r²SCAN+rVV10 predicts that a cubic Li2S(110)/cubic GaP(110) stack has a work of separation of 1.31 J/m2, a minimum distance across the interface d_min of 2.43 Å and an interfacial dipole of -1.47 eV.

r²SCAN+rVV10 gives a tetragonal CsAuCl3(100)/t-ZrO2(001) stack, coincidence cell 2 a work of separation of 0.476 J/m2, a minimum distance across the interface d_min of 2.91 Å and an interfacial dipole of -0.658 eV.

r²SCAN+rVV10 gives a monoclinic Te2O5(100)/cubic GaAs(111)B stack a work of separation of 1.50 J/m2, a minimum distance across the interface d_min of 1.83 Å and an interfacial dipole of 2.07 eV.

r²SCAN+rVV10 gives a cubic Ni3Ge(100)/trigonal PtS2(0001) stack (remark: this method failed a lab check: work of separation) a work of separation of 2.34 J/m2.

r²SCAN+rVV10 predicts that P42/mnm Bi2MgO6(110) on Pm-3m SrTiO3(110) has a work of separation of 1.56 J/m2, a minimum distance across the interface d_min of 2.04 Å and an interfacial dipole of 1.41 eV.

r²SCAN+rVV10 gives Mo(110) on Ga2O3(0001) (corundum structure) (remark: this method failed a lab check: a work of adhesion's change between two substrates) a work of separation of 1.82 J/m2, an adhesion energy Wad (capped at twice the metal's surface energy) of 1.82 J/m2 and a Young's contact angle of 117 degrees.

r²SCAN+rVV10 predicts that Fm-3m Rb2TeCl6(100) on P42/mnm SnO2(110) has a work of separation of 0.498 J/m2, a minimum distance across the interface d_min of 2.45 Å and an interfacial dipole of -2.85 eV.

r²SCAN+rVV10 gives a face-centered cubic Pt(100)/orthorhombic NaAlF4(010) stack (remark: this method failed a lab check: work of separation) a work of separation of 0.398 J/m2.

r²SCAN+rVV10 predicts that a Nowotny–Juza LiZnP(110)/tetragonal SnO2(100) stack has a work of separation of 1.05 J/m2, a minimum distance across the interface d_min of 1.68 Å and an interfacial dipole of -1.80 eV.

r²SCAN+rVV10 predicts that a cubic Pd16S7(110)/orthorhombic ThSe2(100) stack (remark: this method failed a lab check: work of separation) has a work of separation of 1.40 J/m2.

r²SCAN+rVV10 gives a L12 VRh3(111)/orthorhombic Cu3Sn(100) stack a work of separation of 3.96 J/m2, a minimum distance across the interface d_min of 2.63 Å and a ΔΦ (VRh3 relative to Cu3Sn) of 0.244 eV.

r²SCAN+rVV10 predicts that I4/mmm XeF2(101) on P21/c ZrO2(111) has a work of separation of 0.761 J/m2, a minimum distance across the interface d_min of 2.02 Å and an interfacial dipole of 0.116 eV.

r²SCAN+rVV10 predicts that a monoclinic TaAs2(20-1)/FeB-type TiB(001) stack has a work of separation of 3.15 J/m2, a minimum distance across the interface d_min of 2.09 Å and a ΔΦ (TaAs2 relative to TiB) of 1.36 eV.

r²SCAN+rVV10 gives P-3m1 TiSe2(0001) on P4/mmm BaNb4O6(001) a work of separation of 1.18 J/m2, a minimum distance across the interface d_min of 3.26 Å and a ΔΦ (TiSe2 relative to BaNb4O6) of 4.29 eV.

r²SCAN+rVV10 predicts that a trigonal SrZn2As2(0001)/cubic Xe(111) stack has a work of separation of 0.190 J/m2, a minimum distance across the interface d_min of 4.34 Å and an interfacial dipole of 0.0999 eV.

r²SCAN+rVV10 gives a trigonal Sb2Te(0001)/tetragonal Ga2AsP(001) [zincblende (100)] stack, coincidence cell 4 (remark: this method failed a lab check: work of separation) a work of separation of 0.538 J/m2.

r²SCAN+rVV10 predicts that P4/nmm NaMgAs(101) on Pm-3m SrTiO3(100), fit 2 has a work of separation of 1.34 J/m2, a minimum distance across the interface d_min of 2.10 Å and an interfacial dipole of -0.778 eV.

r²SCAN+rVV10 predicts that a cubic CaSe(100)/monoclinic GaTe(20-1) stack has a work of separation of 0.225 J/m2, a minimum distance across the interface d_min of 3.48 Å and an interfacial dipole of -0.118 eV.

r²SCAN+rVV10 gives a tetragonal Ti4O5(101)/chalcopyrite CuBS2(101) stack (remark: this method failed a lab check: work of separation) a work of separation of 2.32 J/m2.

r²SCAN+rVV10 gives a 413 MAX phase AlTi4N3(0001)/cubic InP(110) stack (remark: this method failed a lab check: work of separation) a work of separation of 2.99 J/m2.

r²SCAN+rVV10 predicts that an antifluorite Na2O(111)/cubic AlP(111)A stack has a work of separation of 1.88 J/m2, a minimum distance across the interface d_min of 1.87 Å and an interfacial dipole of -4.30 eV.

r²SCAN+rVV10 gives a face-centered cubic Rh(110)/orthorhombic YAlO3(001) stack (remark: this method failed a lab check: work of separation) a work of separation of 1.88 J/m2.

r²SCAN+rVV10 predicts that a scheelite-type SrZnF4(001)/cubic MgS(100) stack has a work of separation of 1.30 J/m2, a minimum distance across the interface d_min of 1.96 Å and an interfacial dipole of 0.728 eV.

r²SCAN+rVV10 predicts that P4/nmm SrHBr(001) on I-42d AgInTe2(001) has a work of separation of 0.131 J/m2, a minimum distance across the interface d_min of 3.69 Å and an interfacial dipole of 0.0294 eV.

r²SCAN+rVV10 gives a cubic LaRu2(110)/D03 Fe3Si(110) stack a work of separation of 3.85 J/m2, a minimum distance across the interface d_min of 2.40 Å and a ΔΦ (LaRu2 relative to Fe3Si) of -1.24 eV.

r²SCAN+rVV10 predicts that Cmcm HfTe5(010) on Fm-3m Al(110) has a work of separation of 0.498 J/m2, a minimum distance across the interface d_min of 2.67 Å and a ΔΦ (HfTe5 relative to Al) of 0.360 eV.

r²SCAN+rVV10 predicts that a hexagonal Hf5Si3(0001)/tetragonal TlInSe2(100) stack (remark: this method failed a lab check: work of separation) has a work of separation of 2.16 J/m2.

r²SCAN+rVV10 predicts that a tetragonal InGaSb2(001) [zincblende (100)]/monoclinic TaON(11-1) stack has a work of separation of 0.604 J/m2, a minimum distance across the interface d_min of 1.92 Å and an interfacial dipole of 0.314 eV.

r²SCAN+rVV10 predicts that a hexagonal SrPd5(10-10)/orthorhombic NiSi(001) stack has a work of separation of 4.23 J/m2, a minimum distance across the interface d_min of 2.26 Å and a ΔΦ (SrPd5 relative to NiSi) of 0.731 eV.

r²SCAN+rVV10 gives I-42d MgGeP2(110) on F-43m InSb(100) a work of separation of 0.904 J/m2, a minimum distance across the interface d_min of 2.49 Å and an interfacial dipole of 0.234 eV.

r²SCAN+rVV10 gives Cu(001) on TaN(11−20) (ε-TaN structure) a work of separation of 2.08 J/m2, an adhesion energy Wad (capped at twice the metal's surface energy) of 2.08 J/m2, a Young's contact angle of 88.2 degrees and an equilibrium interfacial distance d0 of 1.88 Å.

r²SCAN+rVV10 gives R-3m Sb2Te3(0001) on P-3m1 HfS2(0001), fit 2 a work of separation of 0.268 J/m2, a minimum distance across the interface d_min of 3.51 Å and an interfacial dipole of -0.725 eV.